First-principles data

compound; system; theory; remark; result
amorphous multicomponent oxide with In, Ga and Zn cations in a mole ratio of 4:2:3; "12 O atoms (those within 4 Å of the defect) at an O vacancy holding one H (charge -1; as H on metal; the missing O was bonded to 2 In and 1 Ga; nearest metals Ga at 1.7 Å, In at 2.1 Å, Zn at 2.7 Å, In at 3.4 Å and Zn at 3.5 Å)"; r2SCAN meta-GGA; "not checked against measurements; a learned potential made the glass; it may ionize in a larger cell; metals trap two of the electrons, and in HSE06 such forms are almost never as stable as charge +1; includes a lasting rearrangement of the glass; without the cell's charged background, about 0.2 eV higher per unit of positive charge"; average initial-state O 1s BE shift vs. the same atoms in the defect-free cell -0.15 eV
ligand-exchange intermediate for MoOCl3(g) + AlI3(g) → MoOCl2I(g) + AlClI2(g); doublet, with both the old and the new bonds; r2SCAN-D4//ωB97X-D3(BJ); not checked against measurements; H − H(separated reactants) at 298 K -105.2 kJ/mol
amorphous Si36N22C28H54 (SiCN:H, [H] = 39 at.%); reaction Si-CH3 + CH3OH → Si-OCH3 + CH4 of one molecule with one Si-CH3 bond, at one 1.86 Å bond picked as typical, with the attacked Si bonded to 3 N and 1 C, and the leaving C to 3 H and 1 Si at angles of 109°, 112° and 113° to the bond, before the molecule comes; r2SCAN+rVV10; the glass is a bond-switching model; "Bader charge on Si at the site of attack 3.03 e; Bader effective charge of the departing C atom -0.72 e"
a-InGaZnO4 (cooling rate 270 K/ps); "In atom (neighbours O at 2.06, 2.15, 2.19, 2.20, 2.21 and 2.37 Å; nearest metal Ga at 3.09 Å; 3.48 Å from the defect) at interstitial H (charge 0; as H on metal; nearest metals Zn at 1.7 Å, Ga at 2.4 Å, Zn at 2.5 Å, Ga at 2.8 Å and In at 3.0 Å)"; HSE06 on r2SCAN geometries; "a learned potential made the glass; the structure isn't a minimum in HSE06; this method's Ga and In couplings were 30 to 70% too small in two measured radicals; the isotropic part lacks core polarization; this form is never the stable one in HSE06"; "isotropic part of the ¹¹⁵In hyperfine tensor -36.0 MHz; ¹¹⁵In hyperfine coupling tensor principal component (smallest in magnitude) -35.0 MHz; ¹¹⁵In hyperfine coupling tensor principal component (intermediate in magnitude) -36.4 MHz; strongest principal hyperfine coupling to the indium-115 nucleus -36.7 MHz"
dissociation of an isolated CHBrI molecule into CHBr and I⁻ upon capture of a free electron; -; B2GP-PLYP-D3(BJ)//ωB97X-D3(BJ); "not checked against measurements; a ground state's spin is unsure"; reaction threshold energy from thermochemistry at 0 K -0.44 eV
one Pt atom on free-standing monolayer 1T-PtS2 with two S vacancies, one in each face and as close as they can be; -; RPBE on r2SCAN+rVV10 geometries; "not checked against measurements; the empty opening is metastable"; E_b for penetration through the sheet, from the landing site 2.19 eV
clean W(110); "reaction HfCl4 → HfCl3* + Cl* at a full inhibitor layer of tris(dimethylamino)(methyl)silane (bound by SiMe(NMe2)3 → SiC5H15N2* + C2H6N*; 1.3 per nm²), 1.48 nm² cell, gas at 10 Pa"; transition-state theory on r2SCAN+rVV10; "not checked against measurements; a higher saddle may lie on the way; from a constrained structure, not a true saddle; the inhibitors move aside, over an unknown barrier; the top may be a constrained point on the way into the layer; with estimated vibrations"; "Arrhenius activation energy E_a with the adsorbed state as initial state, T = 250 °C 0.59 eV; log10 of the attempt frequency for reaction from the adsorbed state in s⁻¹ at 250 °C 11.3; lg(k/s⁻¹) for the reaction starting from the adsorbed state, 250 °C 5.6; log10 of the reaction probability at 250 °C -7.4"
amorphous phase of Y2O3; one H2O molecule, at one cell's lowest site, centred 2.17 Å from the nearest atom of the undisturbed glass, closest contact H to O 1.32 Å; r2SCAN+rVV10; "not checked against measurements; a learned potential made the glass; for the intact gas, which may also react with the glass"; "E(host + dissolved gas) − E(host) − E(free gas) 0.32 eV; solution-energy zero-point correction ΔE_ZPE 0.08 eV"